Simulation summary

r²SCAN+rVV10//rev-vdW-DF2 run on the reaction N2H4* + F* → NH2NH* + HF* on Mo(110) precovered with 7.1 F per nm², 1.12 nm² cell (remark: the same calculation in rev-vdW-DF2 missed its lab check on clean surfaces' barriers; the layer rearranges into a higher form than its reference, and a lower one may exist; an adsorbed state may be short-lived) finished: transition-state energy relative to the separately adsorbed products = 0.24 eV
rev-vdW-DF2 run on loss of one O atom from adsorbed RuO₂ to the Ru(0001) surface, leaving RuO* and O*, at a carbon precoverage of 3.9 atoms per nm², surface cell area 1.02 nm² (remark: this method missed its lab check on clean surfaces' barriers; the layer rearranges into a higher form than its reference, and a lower one may exist; the search may have missed a lower arrangement of the layer) finished: transition-state energy relative to the separately adsorbed products = 0.44 eV
optB88-vdW//rev-vdW-DF2 run on the reaction SiH2Cl2* → SiH2Cl* + Cl* on Si-terminated C54-TiSi2(111) precovered with 3.7 N(CH3)2 per nm², 1.36 nm² cell (remark: the same calculation in rev-vdW-DF2 missed its lab check on clean surfaces' barriers; the layer rearranges into a higher form than its reference, and a lower one may exist) finished: transition-state energy relative to the separately adsorbed products = 1.15 eV, transition-state energy relative to the gas-phase reactant = 0.58 eV
RPBE//rev-vdW-DF2 run on reaction Ir(acac)(CO)2* → Ir(CH3C(O)CC(CH3)O)(CO)2* + H* on Ir(111) precovered with 5.6 CO per nm², 1.61 nm² cell, acac: acetylacetonate finished: transition-state energy relative to the separately adsorbed products = 1.73 eV, transition-state energy relative to the gas-phase reactant = 2.55 eV